Computed values

We ran r2SCAN meta-GGA on Ti3Mn4Ga (space group P4/mmm) and found that its largest spin moment within a sphere is 3.25 μB. We ran r2SCAN meta-GGA on LaIn5Al (space group P4/mmm) and found that its width of hyperbolic range is 0.00 eV and its mean interband ε2 from 800 to 2500 nm is 48. When CuMnAm2O6 (space group P21/c) is calculated with r2SCAN+U, the states at Fermi level with spin-orbit coupling is 0.56 per eV per atom. We ran r2SCAN+rVV10 on C12H36Cl3CrO6S6 (space group R-3) and found that its net magnetic moment is 0.0 μB/atom. When C5H9N2O8Tm (space group C2221) is calculated with r2SCAN+rVV10, the nearest neighbours (N–H) is 1.02 Å, the nearest neighbours (H–C) is 1.09 Å, the nearest neighbours (C–O) is 1.25 Å and the nearest neighbours (Tm–O) is 2.24 Å. When LiSnI3 (space group Cmc21) is calculated with r2SCAN+rVV10 (remark: elastically unstable), the density is 4.37 g/cm³. When Y2RuCuC (space group P4/mmm) is calculated with r2SCAN meta-GGA, the electrons per atom (filled shells, Y 4d) is 2.0, the band centre from the Fermi level (filled shells, Y 4d) is -2.11 eV, the electrons per atom (filled shells, Ru 4d) is 7.2, the band centre from the Fermi level (filled shells, Ru 4d) is -2.37 eV, the electrons per atom (filled shells, Cu 3d) is 9.7 and the band centre from the Fermi level (filled shells, Cu 3d) is -2.57 eV. When Ta5Nb4Au (space group P4/mmm) is calculated with r2SCAN meta-GGA (remark: metallic, and in good metals electrons carry most of the heat), the bulk over shear modulus is 3.72, the longitudinal sound speed is 4.39 km/s, the transverse sound speed is 1.95 km/s, the mean sound speed is 2.20 km/s, the Debye temperature is 250 K and the minimum lattice thermal conductivity is 0.67 W/(m K). When CsRbSnI4 (space group I4mm) is calculated with r2SCAN+rVV10, the electron mass (in the ab plane) is 0.14 m_e and the electron mass (along c) is 10 m_e. We ran r2SCAN meta-GGA on Ag8Zn (space group I4/mmm) (remark: metallic, and in good metals electrons carry most of the heat) and found that its bulk over shear modulus is 3.67, its longitudinal sound speed is 3.76 km/s, its transverse sound speed is 1.68 km/s, its mean sound speed is 1.90 km/s, its Debye temperature is 220 K and its minimum lattice thermal conductivity is 0.60 W/(m K). When ScCu4Au (space group F-43m) is calculated with r2SCAN meta-GGA, the states at Fermi level with spin-orbit coupling is 0.51 per eV per atom. When Y4MnS7 (space group Cm) is calculated with r2SCAN meta-GGA, the electrons per atom (filled shells, Y 4d) is 1.7, the electrons per atom (filled shells, Mn 3d) is 5.3, the band centre from the valence band top (filled shells, Mn 3d) is -2.49 eV, the electrons per atom (filled shells, S 3p) is 4.8 and the band centre from the valence band top (filled shells, S 3p) is -2.49 eV.